DFT results

the aqueous cleavage of the In-N bond of [In(OH)3-NH2]⁻ (a cluster model of InN in an alkali) by OH⁻, 3 further explicit waters, etchant at 1 mol/L, hydrolysis | LC-ωPBE-D3(BJ)/SMD//B3LYP-D4 (remark: this method missed its lab check; continuum solvation is poor at so high a charge; includes the metal's uptake of water; the metal may hold too few waters) | Gibbs energy of the reactant complex relative to the separated reactants (25 °C): -24.0 kJ/mol | Gibbs energy of the transition state relative to the separated reactants (In-N breaks, 25 °C): -1.5 kJ/mol | Gibbs energy of the product complex relative to the separated reactants (25 °C): -16.6 kJ/mol
OH⁻ attack on SiH(OSiH₃)₂–OSiH₃ (molecular model of HSQ) in water with cleavage of the Si–O bond, 3 further explicit waters, etchant at 1 mol/L, associative path | LC-ωPBE-D3(BJ)/SMD//B3LYP-D4 (remark: this method missed its lab check) | Gibbs energy of the reactant complex relative to the separated reactants (25 °C): 43.9 kJ/mol | Gibbs energy of the first transition state relative to the separated reactants (Si-O forms and H transfer, 25 °C): 46.0 kJ/mol | Gibbs energy of the intermediate relative to the separated reactants (adduct, 25 °C): 8.4 kJ/mol | Gibbs energy of the second transition state relative to the separated reactants (Si-O breaks, 25 °C): 36.6 kJ/mol | Gibbs energy of the product complex relative to the separated reactants (25 °C): -6.2 kJ/mol
the aqueous cleavage of the Ge-Si bond of Ge(SiH3)2F-SiH3 (a cluster model of SiGe) by HF, 3 further explicit waters, etchant at 1 mol/L, associative path | ωB97M-V/C-PCM//B3LYP-D4 (remark: this method missed its lab check) | Gibbs energy of the reactant complex relative to the separated reactants (25 °C): 28.9 kJ/mol | Gibbs energy of the intermediate relative to the separated reactants (adduct, 25 °C): 53.6 kJ/mol | Gibbs energy of the second transition state relative to the separated reactants (Ge-Si breaks and H transfer, 25 °C): 166.2 kJ/mol | Gibbs energy of the product complex relative to the separated reactants (25 °C): 1.4 kJ/mol
aqueous silicon–silicon bond oxidation in the SiH(SiH₃)₂–SiH₃ cluster model of Si with peracetic acid as the oxidizer, 3 further explicit waters, etchant at 1 mol/L, one-step oxidation | ωB97M-V/SMD//B3LYP-D4 (remark: this method missed its lab check) | Gibbs energy of the reactant complex relative to the separated reactants (25 °C): 20.9 kJ/mol | Gibbs energy of the transition state relative to the separated reactants (2 Si-O bonds form, Si-Si breaks, O-O breaks and 2 H transfers, 25 °C): 108.2 kJ/mol | Gibbs energy of the product complex relative to the separated reactants (25 °C): -455.2 kJ/mol